First-principles data

Crystal, Symmetry, Theory, Volume [A^3/atom]
Pt2Au3, I4/mmm, r²SCAN, 17